DFT results

TaIrCoAl [R3m], Ge substituting for Al, 1 in 8; DFT (PBEsol) (remark: doubtful); total magnetic moment per cell: 0.100 μ_B; largest on-site spin moment: 1.265 μ_B
Sr2AlNbO6 [Fm-3m], Ca substituting for Nb, 1 in 4; DFT (PBEsol) (remark: doubtful: the moment doesn't fit the electron count, so bands are partly filled on this k-mesh); total magnetic moment per cell: 2.778 μ_B; largest on-site spin moment: 0.230 μ_B
cubic NiFr2Cl6 [Fm-3m], neutral Cu interstitial defect (Cu_i), periodic cell with 36 atoms; rMS-RPBEl (remark: doubtful); total magnetic moment per cell: 1 μ_B; largest on-site spin moment: 0.850 μ_B
orthorhombic Si2CN4 [Aea2], substitutional Rh impurity at the Si site (RhSi), with 12.5% rhodium; WC; total magnetic moment per cell: 1 μ_B; largest on-site spin moment: 0.385 μ_B
rhombohedral AuRb2Cl [R-3m], substitutional S impurity at the Cl site (SCl), 1-in-7 replacement; EV93; total magnetic moment per cell: 1.006 μ_B
chalcopyrite MgGeP2, substitutional Mn impurity at the Mg site (MnMg), 1-in-8 replacement; MGGAC; total magnetic moment per cell: 4.983 μ_B; largest on-site spin moment: 4.339 μ_B
β-NbBiO4, substitutional Ir impurity at the Nb site (IrNb) (site 1 of 2), 1-in-4 replacement; PBEsol+SOC (remark: doubtful: the moment doesn't fit the electron count, so bands are partly filled on this k-mesh); total magnetic moment per cell: 1.494 μ_B; largest on-site spin moment: 0.677 μ_B; maximum absolute site-resolved orbital moment m_orb: 0.089 μ_B
cubic Mn2GeS4 [Fd-3m], neutral vacancy on the S sublattice (VS), periodic cell with 28 atoms; DFT (LDA) (remark: doubtful: the result may owe much to the strain of another method's geometry); total magnetic moment per cell: 36.53 μ_B; largest on-site spin moment: 4.446 μ_B
rhombohedral MgTe [R-3m], substitutional Bi impurity at the Mg site (BiMg), 1-in-14 replacement; DFT (LDA) (remark: doubtful: the moment doesn't fit the electron count, so bands are partly filled on this k-mesh); total magnetic moment per cell: 0.869 μ_B; largest on-site spin moment: 0.197 μ_B
cinnabar CdTe [P3121], Ru substituting for Cd, 1 in 12; PBEsol+SOC (remark: doubtful: the moment doesn't fit the electron count, so bands are partly filled on this k-mesh); total magnetic moment per cell: 1.861 μ_B; largest on-site spin moment: 1.142 μ_B; maximum absolute site-resolved orbital moment m_orb: 0.093 μ_B
Ruddlesden-Popper ZrBa2O4, substitutional C impurity at the O site (CO) (next to 2 Zr), 1-in-20 replacement; DFT (LDA); total magnetic moment per cell: 2 μ_B
KCdBiCl6 [P312], neutral F interstitial, 27-atom cell; DFT (LDA); total magnetic moment per cell: 1 μ_B; largest on-site spin moment: 0.228 μ_B
monoclinic RbCl2F [Cm], substitutional S impurity at the F site (SF), 1-in-9 replacement; DFT (r2SCAN); total magnetic moment per cell: 1 μ_B; largest on-site spin moment: 0.396 μ_B
antiferrodistortive TiSrO3, substitutional vanadium impurity at the Sr site, 1-in-8 replacement; r2SCAN+rVV10; total magnetic moment per cell: 3 μ_B
PtSnHfS6, substitutional Bi impurity at the Pt site (BiPt) in a sheet, 1-in-4 replacement; DFT (r2SCAN) (remark: doubtful); total magnetic moment per cell: 0.500 μ_B; largest on-site spin moment: 0.047 μ_B
orthorhombic MgGeN2, substitutional Bi impurity at the Ge site (BiGe), 1-in-8 replacement; SCAN; total magnetic moment per cell: 1 μ_B; largest on-site spin moment: 0.227 μ_B
gamma-Ni2SiO4, substitutional Re impurity at the Si site (ReSi), 1-in-8 replacement; DFT (r2SCAN) (remark: doubtful); total magnetic moment per cell: 29 μ_B; largest on-site spin moment: 1.683 μ_B
monoclinic ordered In0.75Ga0.25Se [Cm], substitutional Pb impurity at the In site (PbIn) (site 3 of 3), 1-in-12 replacement; rVV10 (remark: doubtful: it relaxed to a cell whose proportions differ from the given one's by over 8%); total magnetic moment per cell: 0.138 μ_B; largest on-site spin moment: 0.016 μ_B
MgO2 [Pa-3], As substituting for Mg, 1 in 16; DFT (r2SCAN); total magnetic moment per cell: 1 μ_B
cubic CoNaK2N6O12 [Fm-3], neutral Co antisite on the N site (CoN), periodic cell with 44 atoms; DFT (r2SCAN); total magnetic moment per cell: 2 μ_B; largest on-site spin moment: 1.474 μ_B
orthorhombic SnCdSCl2 [Cmcm], substitutional O impurity at the Cl site (OCl), 1-in-12 replacement; DFT (LDA); total magnetic moment per cell: 1 μ_B; largest on-site spin moment: 0.413 μ_B
rock-salt PbTe, substitutional Sn impurity at the Te site (SnTe), 1-in-16 replacement; DFT (PBEsol) (remark: doubtful); total magnetic moment per cell: 0.243 μ_B; largest on-site spin moment: 0.060 μ_B
cubic Zn3BeSe4 [P-43m], substitutional Sb impurity at the Zn site (SbZn), 1-in-12 replacement; r2SCAN+rVV10; total magnetic moment per cell: 1 μ_B; largest on-site spin moment: 0.332 μ_B
pseudolyonsite (V2Cu3O8), substitutional S impurity at the O site (S_O) (site 1 of 4), 1-in-16 replacement; r2SCAN+rVV10 (remark: not the ground state); total magnetic moment per cell: 6 μ_B; largest on-site spin moment: 0.681 μ_B